H-substituted β-Ga2O3 (C2/m, H on O sites, H/(H+O) = 2.78 at.%, 1.6×10²¹ cm⁻³), periodic neutral impurity centers of C_s symmetry, first shell of 3 Ga with 1 in tetrahedral coordination, pristine r2SCAN lattice vectors, non-SOC calculation
functional: TASK on r²SCAN geometries
remark: not checked against measurements; another form is close in energy, and other methods may prefer it
electron Fermi energy (E_F − E_c) with the donors replaced by host atoms and their electrons compensated by jellium: 1.288 eV

ferroelectric orthorhombic hafnium oxide, H_i-N_O associate, defect charge -2, O site with CN = 4, C1 point symmetry
functional: PBEsol at r²SCAN's lattice
average H–Hf bond length over 2 bonds to the defect H: 2.003 Å
average N–Hf bond length over 4 bonds to the defect N: 2.119 Å